intermetallic CaMgCu (space group P4/nmm, no. 129) by DFT (PBEsol) -> N(E) within ~0.4 eV of E$_F$ 0.588 states/eV per atom
Al$_5$P$_2$As$_2$Sb (space group Cm, no. 8), Sn-on-Al substitution (next to 1 As and 3 P), 1 in 15 by HSEsol (remark: doubtful) -> total spin moment per cell 1 μB
Mg$_8$N$_4$H$_3$F (space group R-3m, no. 166) by r2SCAN meta-GGA -> CBM effective mass 0.43 mₑ
BaAl$_2$S$_4$ (barium aluminum sulfide) (space group P4/nbm, no. 125), (100) surface, 11.5 Å film by SevenNet-l3i5+D3(BJ) (machine-learned potential) -> surface energy per unit area 0.34 J/m2
Ga$_6$P$_2$As$_3$Sb (space group Cm, no. 8), (010) surface, 6.0 Å film by HSE06 hybrid DFT -> mean nearest-neighbour (NN) spacing 2.386 Å, film thickness (nucleus to nucleus) 4.528 Å, minimum atomic pair distance r$_{min}$ 2.303 Å
Pb$_3$Hf$_2$SnO$_9$ (lead hafnium tin oxide) (space group P3m1, no. 156), Sb-on-Pb substitution (site 3 of 3), 1 in 9 by DFT (PBEsol) -> energy of substitution 2.06 eV
In$_5$GaP$_6$ (indium gallium phosphide) (space group C2, no. 5), (100) surface, 12.3 Å film by r²SCAN+D3(BJ) -> theoretical smallest valence-to-conduction band gap at the same k-point 1.547 eV
Ga2SnI6 (space group R3), sheet, 1 layer by HSE06+D3 -> theoretical energy band gap 3.08 eV
MgCdS$_2$ (magnesium cadmium sulfide) (space group P-4m2, no. 115), (100) surface, 14.2 Å film by HISS -> electron affinity (EA) 3.50 eV
trilayer nickelate Ni$_3$La$_4$O$_8$ by BLYP -> N(E) within ~0.4 eV of E$_F$ 0.351 states/eV per atom
intermetallic HfAu$_2$Al (space group P6$_3$/mmc, no. 194) by MACE-MPA-0 (machine-learned potential) -> mean atomic volume 18.3 Å³ per atom
Ge6SnSi3C6 (space group Pm) by r2SCAN meta-GGA -> direction-averaged hole mass m$_h$ (harmonic mean) 0.412 mₑ, ΔE$_{mix}$ vs. Fmm2 Ge$_3$Si$_2$C$_3$ and Fmm2 Ge$_3$Sn$_2$C$_3$ 10.92 meV/atom